Simulation summary

Crystal & Space group & Method & Result \\
\hline
Na2Y2PaS6 & C2/m & r²SCAN+rVV10 & electron mass (at 18° from c) 0.90 m_e; electron mass (along b) 1.1 m_e; electron mass (at 18° from the normal to the bc plane) 1.2 m_e \\
SnPbH2Cl8 & C2/m, No. 12 & r²SCAN+rVV10 & electron mass (along b) 1.7 m_e; electron mass (at 18° from c) 8.4 m_e; electron mass (at 18° from the normal to the bc plane) 31 m_e \\
Al2La2GeS8 & Cmc2_1, No. 36 & r²SCAN & electron mass (along c) 0.64 m_e; electron mass (along a) 1.2 m_e; electron mass (along b) 3.3 m_e \\
NbBaKSe4 & P2_1/m, No. 11 & r²SCAN+rVV10 & electron mass (along b) 0.67 m_e; electron mass (at 19° from c) 1.6 m_e; electron mass (at 19° from the normal to the bc plane) 3.4 m_e \\
V2Y5O12 & C2/m, No. 12 & r²SCAN+U & electron mass (along b) 1.2 m_e \\
ReK2I2Cl4 & I4/mmm, No. 139 & r²SCAN+rVV10 & electron mass (in the ab plane) 6.3 m_e; electron mass (along c) 5.1 m_e \\
SnNa4Ge2S6 & C2, No. 5 & r²SCAN & electron mass (along b) 0.51 m_e; electron mass (at 15° from the normal to the ab plane) 0.59 m_e; electron mass (at 15° from a) 2.1 m_e \\
CrAgS2 & P6_3/mmc, No. 194 & r²SCAN & electron mass (in the ab plane) 0.64 m_e; electron mass (along c) 0.70 m_e \\